Simulation summary

crystal & space group & system & method & remark & defect formation energy at mid-gap [eV] \\
\hline
Sr$_{2}$TaN$_{3}$ & Cmc2$_{1}$, No. 36 & N$_\text{i}$, at the allowed chemical potentials that minimize its formation energy & r2SCAN with HSE06 band edges & - & 2.28 \\
wurtzite BeO & P6$_{3}$mc, No. 186 & F$_\text{O}$, at the allowed chemical potentials that minimize its formation energy & r2SCAN with HSE06 band edges & further charges may be stable & 0.69 \\
ordered Mg$_{0.5}$Hg$_{0.5}$SnAs$_{2}$ & I$\bar{4}$, No. 82 & Vac$_\text{Hg}$, at the allowed chemical potentials that minimize its formation energy & r2SCAN+rVV10 with HSE06 band edges & further charges may be stable & 1.90 \\
BaS2O7 & P-1 & Ba vacancy, site 1h at 0.5 0.5 0.5, in the growth that favours it most & r2SCAN with HSE06 band edges & further charges may be stable; From another starting structure this defect rearranged the whole cell, so a lower form exists, its energies are upper limits, and its levels may be wrong & -0.17 \\
LaCuOS & P4/nmm, No. 129 & Pr$_\text{La}$, at the allowed chemical potentials that minimize its formation energy & r2SCAN with HSE06 band edges & - & 0.00 \\
chalcopyrite CuGaS$_{2}$ & I$\bar{4}$2d, No. 122 & Ga$_\text{i}$, at the allowed chemical potentials that minimize its formation energy & r2SCAN with HSE06 band edges & - & 3.33 \\
tungstenite (WS$_{2}$) & P6$_{3}$/mmc, No. 194 & N$_\text{S}$, at the allowed chemical potentials that minimize its formation energy & r2SCAN+rVV10 with HSE06 band edges & - & 0.86 \\
NaTa$_{3}$O$_{8}$ & Ibam, No. 72 & H$_\text{i}$, at the allowed chemical potentials that minimize its formation energy & r2SCAN with HSE06 band edges & further charges may be stable & 0.30 \\
KAgHfTe$_{2}$Se & P2$_{1}$/m, No. 11 & H$_\text{i}$, at the allowed chemical potentials that minimize its formation energy & r2SCAN+rVV10 with HSE06 band edges & - & 1.63 \\
Y$_{4}$GeO$_{8}$ & Pnma, No. 62 & Ge$_\text{Y}$, 8d site (0.1, 0.01, 0.53), growth conditions most favorable to the defect & r2SCAN with HSE06 band edges & - & 1.27 \\
Suzuki phase Na$_{6}$CdCl$_{8}$ & - & S$_\text{Cl}$, Wyckoff 24e, fractional coordinates (0.24, 0, 0), defect formation energy minimized over allowed chemical potentials & r2SCAN with HSE06 band edges & - & 1.72 \\
Ba$_{2}$LaNbO$_{6}$ & C2/m, No. 12 & Zr$_\text{La}$, at the allowed chemical potentials that minimize its formation energy & r2SCAN with HSE06 band edges & further charges may be stable & -1.44 \\
SnS$_{2}$ & Fd$\bar{3}$m, No. 227 & F$_\text{S}$, at the allowed chemical potentials that minimize its formation energy & r2SCAN with HSE06 band edges & further charges may be stable & -0.09 \\
SiC & P3m1 & P on C's site, site 1a at 0 0 0.55, in the growth that favours it most & r2SCAN with HSE06 band edges & - & 1.23 \\
Te$_{4}$O$_{9}$ & R$\bar{3}$, No. 148 & H$_\text{i}$, equilibrated with the crystal's decomposition phases & r2SCAN+rVV10 with HSE06 band edges & further charges may be stable & 0.37 \\
rooseveltite (BiAsO$_{4}$) & - & Cl$_\text{O}$, Wyckoff 4e, fractional coordinates (0.16, 0.5, 0.24), defect formation energy minimized over allowed chemical potentials & r2SCAN with HSE06 band edges & - & 1.54 \\